Crystal, Symmetry, Method, Lowest ω_opt(Γ) (< 0 if imaginary) [cm⁻¹]
PbMnO4, Cmmm, PET-OMat-S (machine-learned potential), 24.46